Calculated properties

Compound  Symmetry  System  observed  Functional  Remark  Result
hexagonal CaPtP(11-20) surface  P-6m2, no. 187  22.1-Å-thick slab  -  HSE06  doubtful: it includes the strain energy of another functional's geometry  γ_surf 1.2 J/m^2
cubic V3Ir(110) surface  Fm-3m, no. 225  4.2-Å-thick slab  bulk V3Ir (A15, Pm-3n): band gap 0 eV (a metal, no gap)  r²SCAN  -  calculated E_gap 0.0 eV
Na2H2Ni3P2O10  P-1  S substituting for O (site 3 of 4), 1 in 20  -  r²SCAN  -  cell spin magnetic moment 12 μB; largest local magnetic moment (spin contribution) 1.693 μB
tetragonal BaRh2Zn2  I4/mmm, no. 139  -  -  r²SCAN+SOC  -  average DOS within approximately ±0.2 eV of the Fermi level 0.377 states/eV per atom
orthorhombic NaAuO2(100) surface  Cmcm, no. 63  9.0-Å-thick slab  -  HSE06  -  mean nearest-neighbour distance 2.073 angstrom; film thickness measured between the outermost atomic centers 7.320 angstrom; minimum atomic pair distance r_min 1.983 angstrom
CaLa6Te8  I4/mmm  neutral H interstitial, 30-atom cell  -  r²SCAN  doubtful  average DOS within approximately ±0.4 eV of the Fermi level 0.407 states/eV per atom
monoclinic CaLaPtSi  Pm, no. 6  -  -  PBEsol  -  volume per atom 24 Å³/atom
orthorhombic Ga5AlN6  Pmm2, no. 25  neutral interstitial O, 48-atom cell, chemical potentials of the pure elements  -  MACE-MPA-0 (machine-learned potential)  doubtful  defect formation enthalpy ΔHf 1.3 eV
monoclinic Ba3SrCa2Pd3Ag3  C2, no. 5  -  -  PBEsol  -  speed of sound (longitudinal, polycrystalline) 3.094 km/s; polycrystalline shear wave velocity 1.642 km/s; ΘD (elastic) 179.0 K
monoclinic V2Se3  Cm, no. 8  -  -  r²SCAN  -  a-axis lattice constant 6.118 angstrom; unit-cell parameter b 10.52 angstrom; unit cell dimension c 6.312 angstrom
rhombohedral InGa6P7  R3m, no. 160  Pb on the Ga site (site 1 of 6), sublattice concentration 1/18  -  r²SCAN+rVV10  doubtful  cell spin magnetic moment 0.333 μB; largest local magnetic moment (spin contribution) 0.044 μB
cubic CuSnBi  F-43m, no. 216  -  -  r²SCAN  -  calculated E_gap 0.0 eV